DFT results

Task: estimate the PBE0-D3(BJ) on r2SCAN+rVV10 geometries result for the reaction Si-O + HBr → Si-Br + H-O of one molecule with one Si-O bond in amorphous SiO2 (at one 1.62 Å bond picked as typical, with the attacked Si bonded to 4 O, and the leaving O to 2 Si at an angle of 128° to the bond) (remark: a learned potential made the glass).
Answer: computed gap of the cell at Γ (before the molecule comes) 8.25 eV, computed gap of the cell at Γ (with the molecule beside it, before it reacts) 6.72 eV, computed gap of the cell at Γ (at the transition state) 6.52 eV and computed gap of the cell at Γ (in the product) 7.11 eV